In substituting for Ga (site 1 of 5) in Ga5Al3P3As5 (P3m1) (1 in 15) was studied in r2SCAN+D3(BJ), where its energy of substitution equals 0.19 eV.